DFT results

Ti6PtGa (space group Pm-3) by r2SCAN meta-GGA => unscreened Drude ħω_p 2.89 eV, lowest volume plasmon energy E_p 16.25 eV, negative of the ratio of the real to the imaginary part of the permittivity at 633 nm 0.74, α_s (opaque sample) 36 %, fraction of daylight transmitted by a 10-nm-thick film 26 %, absorptive part ε_2 of the interband dielectric function averaged from 800 to 2500 nm 52
Cd2 Hg1 Se1 Te2 (space group Cmc2_1) by GW (G₀W₀@r2SCAN) => calculated band-gap energy 1.0 eV